Calculated properties

## clean a-Al₂O₃ slab, surface Al atom (bonded to 3 O, and to C of the adsorbate; 0.1 Å below the adsorbate-free surface's top heavy atom) beside reacted ZnEt2 (split into C2H5Zn (on O) and C2H5 (on Al)), surface coverage 0.90 nm⁻²
PBEsol ΔSCF on r2SCAN+rVV10 geometries results
remark: its lab check passed, but had no case like this; one small patch, and a learned potential made the glass; other products may be lower
Al 2p3/2 binding energy shift relative to the substrate peak: -0.83 eV